Calculated properties

We ran rev-vdW-DF2 on the reaction Ni(CH2CHCH2)(Cp)* → Ni(Cp)* + CH2CHCH2* on Ni/Si-terminated NiSi(111) precovered with 2.6 N(CH3)2 per nm² (A = 1.16 nm²) (remark: the barrier may be too high, as the path starts above the reactants' lowest state; the layer rearranges into a higher form than its reference, and a lower one may exist) and found that its breaking Ni-C bond distance at the TS is 3.07 angstrom, its TS imaginary mode frequency with a frozen slab (absolute value) is 45 cm-1, its Q_ads^TS (Bader, net) is -0.86 e and its ZPE correction to the forward barrier is -0.04 eV.
When the reaction Ni(CH2CHCH2)(Cp)* → Ni(Cp)* + CH2CHCH2* on Si-terminated NiSi2(111) precovered with 15.6 Ni per nm² (A = 1.15 nm²) is calculated with rev-vdW-DF2 (remark: DFT didn't follow the whole path), the breaking Ni-C bond distance at the TS is 2.10 angstrom, the TS imaginary mode frequency with a frozen slab (absolute value) is 74 cm-1, the Q_ads^TS (Bader, net) is -0.34 e and the ZPE correction to the forward barrier is 0.02 eV.
We ran rev-vdW-DF2 on the reaction Ni(CH2CHCH2)(Cp)* → Ni(CH2CHCH2)* + (Cp)* on Al-terminated Ni2Al3(10-11) (remark: DFT didn't follow the whole path) and found that its breaking Ni-C bond distance at the TS is 2.20 angstrom, its TS imaginary mode frequency with a frozen slab (absolute value) is 72 cm-1, its Q_ads^TS (Bader, net) is -1.60 e and its ZPE correction to the forward barrier is -0.09 eV.
We ran rev-vdW-DF2 on the reaction Ni(CH2CHCH2)(Cp)* → Ni(Cp)* + CH2CHCH2* on Ni-terminated δ-Ni2Si(100) (axes b < a < c) precovered with 5.7 CH3 per nm² (A = 1.05 nm²) (remark: the layer rearranges into a higher form than its reference, and a lower one may exist) and found that its breaking Ni-C bond distance at the TS is 2.16 angstrom, its TS imaginary mode frequency with a frozen slab (absolute value) is 97 cm-1, its Q_ads^TS (Bader, net) is -0.27 e and its ZPE correction to the forward barrier is -0.05 eV.